| Crystal | Symmetry | System | Functional | Remark | Result | experimental value |
|---|---|---|---|---|---|---|
| NbVW2 | F-43m | neutral V vacancy, 32-atom cell, from the pure elements | PET-MAD-S 1.6 (machine-learned potential) | - | formation energy 2.94 eV | - |
| ZrHf2S3Se3 | P31m | sheet, 1 layer thick | rev-vdW-DF2 | - | mean electron effective mass 0.40 electron masses | - |
| titanium tin sulfide (TiSn2S6) | - | Nb(Ti) defect in a sheet, 1 out of 4 | DFT-LDA | - | work function 6.43 eV | - |
| cobalt niobium germanide (CoNbGe2) | P4/nmm | (101) slab, 13.5 Å slab | HSE06 hybrid DFT | doubtful: it includes the strain energy of another functional's geometry | surface energy 1.97 J/m² | - |
| Y3Pd2 intermetallic | R-3 | neutral Pd(i) defect, Y-rich environment, 30 atoms per supercell | r²SCAN+D3(BJ)-ATM | - | formation energy 0.69 eV | - |
| yttrium cobalt platinum carbide (Y2CoPtC) | P4/mmm | Cu(Co) defect, 1 out of 6 | MACE-MPA-0 (machine-learned potential) | - | substitution energy 1.17 eV | - |
| tantalum niobium tungsten carbide (Ta2NbWC2) | P3m1 | (11-20) slab, 9.3 Å slab | HSE06 hybrid DFT | doubtful: it includes the strain energy of another functional's geometry | surface energy 3.76 J/m² | - |
| scandium indium oxide (ScInO3) | R3 | neutral v(O) defect (site 2 of 2), pure-element reservoirs, 40-atom supercell | MACE-MPA-0 (machine-learned potential) | - | formation energy 4.12 eV | - |
| (001)-oriented Ti6C2N surface | P42/mnm | 9.2 Å slab | HSE12s | - | calculated band gap 0.00 eV | - |
| (010)-oriented double perovskite OsFeCa2O6 surface | - | 11.0 Å slab | r²SCAN+rVV10 | doubtful: the run may have ended in a false, metastable or unconverged electronic or spin state | net magnetic moment 0.70 μB per atom | - |
| NbSn2 intermetallic | I4/mmm | (100) slab, 9.1 Å slab | DFT-LDA | - | calculated band gap 0.00 eV | bulk NbSn2 (Fddd): band gap = 0 eV (a metal, no gap) |
| molybdenum gallium carbide (Mo2GaC) | R3m | - | DFT (PBEsol) | without LO-TO splitting | highest zone-center phonon frequency 663 cm⁻¹ | - |
| Rb2Cd2OSe2 | C2/m | P substituting for Se, 1 in 8 | DFT-LDA | doubtful: it includes the strain energy of another functional's geometry | substitution energy 2.48 eV | - |
| (11-20)-oriented ordered Ga0.4Al0.6P surface | R3m | 3.9 Å slab | PET-OMAD-S (machine-learned potential) | - | surface energy 0.80 J/m² | - |
| francium rubidium manganese fluoride (FrRbMnF5) | Pmmm | - | r²SCAN+rVV10 | - | largest spin moment on one atom 3.405 μB | - |
| cesium vanadium selenide (CsVSe3) | C2221 | neutral Va(Cs) defect, pure-element reservoirs, 40-atom supercell | SevenNet-l3i5 (machine-learned potential) | - | formation energy 2.60 eV | - |